With DFT-LDA, we obtain for the (1 1 0) surface of monoclinic La<sub>2</sub>NSeF in No. 12 (11.4 Å slab) an E<sub>vac</sub> − E<sub>VBM</sub> of 4.71 eV. Calculations on the (1 0 0) surface of orthorhombic Cd<sub>2</sub>STe in No. 31 (13.1 Å slab) with TASK yield an E<sub>vac</sub> − E<sub>VBM</sub> of 5.86 eV. Calculations on a 2D slab of orthorhombic Ge<sub>2</sub>SeTe in No. 26 (2-layer stack) with rev-vdW-DF2 (remark: doubtful) yield an E<sub>vac</sub> − E<sub>VBM</sub> of 4.42 eV. Calculations on the (1 0 0) surface of orthorhombic MgH<sub>2</sub>OCl<sub>2</sub> in No. 62 (4.4 Å slab) with DFT (PBEsol) yield an E<sub>vac</sub> − E<sub>VBM</sub> of 7.27 eV. With DFT (PBEsol), we obtain for the (11-20) surface of trigonal RbCrVCl<sub>6</sub> in No. 149 (9.3 Å slab) an E<sub>vac</sub> − E<sub>VBM</sub> of 4.88 eV. With DFT-LDA, we obtain for the (0 1 0) surface of orthorhombic diindium trioxide in No. 60 (8.3 Å slab) an E<sub>vac</sub> − E<sub>VBM</sub> of 6.72 eV. As measured, In2O3 (Ia-3) has an ionisation energy of 8.15 eV. With DFT (r2SCAN), we obtain for the (11-20) surface of rhombohedral KTiS<sub>2</sub> in No. 160 (7.1 Å slab) an E<sub>vac</sub> − E<sub>VBM</sub> of 2.16 eV. With HSEsol, we obtain for a 2D slab of hexagonal zinc thioindate in No. 186 (thickness 1 layer) (remark: doubtful) an E<sub>vac</sub> − E<sub>VBM</sub> of 6.98 eV. With MGGAC, we obtain for the (10-10) surface of Al3AsSb2 in P63mc (7.3 Å film) an E<sub>vac</sub> − E<sub>VBM</sub> of 5.51 eV. With HISS+SOC, we obtain for the (1 0 0) surface of tetragonal Cs<sub>2</sub>SnCl<sub>3</sub>Br in No. 107 (11.0 Å slab) an E<sub>vac</sub> − E<sub>VBM</sub> of 5.51 eV. With HSEsol, we obtain for the (0 0 1) surface of orthorhombic K<sub>2</sub>Pd<sub>3</sub>Te<sub>4</sub> in No. 69 (6.7 Å slab) an E<sub>vac</sub> − E<sub>VBM</sub> of 3.91 eV. With SG4, we obtain for the (101) surface of BeCu2I4 in I-42m (10.5 Å film) an E<sub>vac</sub> − E<sub>VBM</sub> of 5.19 eV. With r2SCAN+rVV10, we obtain for a 2D slab of monoclinic AsP<sub>3</sub> in No. 8 (3-layer stack) (remark: doubtful) an E<sub>vac</sub> − E<sub>VBM</sub> of 5.72 eV. Calculations on the (1 1 0) surface of monoclinic La<sub>3</sub>NPBi in No. 11 (7.7 Å slab) with r2SCAN+D3(BJ)-ATM+SOC yield an E<sub>vac</sub> − E<sub>VBM</sub> of 3.33 eV. With DFT (PBEsol), we obtain for the (11-20) surface of rhombohedral potassium hexafluorobromate(V) in No. 166 (3.8 Å slab) an E<sub>vac</sub> − E<sub>VBM</sub> of 8.37 eV. Calculations on the (0 1 0) surface of monoclinic Ba<sub>2</sub>ZnSn in No. 11 (12.0 Å slab) with HISS yield an E<sub>vac</sub> − E<sub>VBM</sub> of 2.74 eV.